First-principles data

With r2SCAN, we obtain for CuAu3Zn2 (No. 65) an average interband contribution to Im(ε) in the 800–2500 nm range of 15.